α-Al2O3 (R-3c), Mg on Al's site next to N on O's site, charge 0, spin 1, about C1 symmetry, nucleus: Al with 5 O at 1.83 to 1.96 Å and 1 N at 1.93 Å, 1.93 Å from the atom with the most spin by HSE06 (remark: the isotropic part lacks core polarization) => principal ²⁷Al hyperfine value (smallest in size) -12.9 MHz, principal ²⁷Al hyperfine value (middle in size) -19.1 MHz, principal ²⁷Al hyperfine value (largest in size) -19.1 MHz
2H-aluminum nitride, silicon–vacancy complex (Si_{Al}–V_{N}), charge -1, spin 1/2, about Cs symmetry, nucleus: Al with 3 N at 2.00 to 2.01 Å, with the most spin by HSE06 (remark: the isotropic part lacks core polarization) => principal ²⁷Al hyperfine value (smallest in size) 29.5 MHz, principal ²⁷Al hyperfine value (middle in size) 43.9 MHz, principal ²⁷Al hyperfine value (largest in size) 72.8 MHz